Computed values

Compound & Space group & Case & Functional & Result \\
\hline
MgIn$_2$Se$_4$ (magnesium indium selenide) & P-42m & neutral magnesium monovacancy, 28-atom cell & DFT-r2SCAN & net spin magnetic moment per cell 2 μB; maximum atom-resolved spin moment 0.353 μB \\
GaAl$_2$AsSb$_2$ & Cm & neutral gallium-on-arsenic antisite, 36-atom cell, from the pure elements & DFT-PBEsol & ΔE$_f$ 2.18 eV \\